[rev-vdW-DF2] TaCl2 adsorbed on N-terminated ε-TaN(10-11): shortest Ta–N bond length between adsorbate and surface = 1.95 angstrom, shortest tantalum-tantalum bond from adsorbate to surface = 2.76 angstrom, shortest Cl–Ta bond length between adsorbate and surface = 2.50 angstrom, longest Ta-Cl bond length in the adsorbate = 2.48 angstrom